[r²SCAN] single Ni impurity in organosilicate low-k glass (SiCOH) with one methyl group for each three Si, in the +2 charge state, mean over the most stable site of each cell (remark: the glass is a bond-switching model): net atomic charge of Ni from Bader analysis = 1.36 e, total spin moment of the cell = 2 Bohr magnetons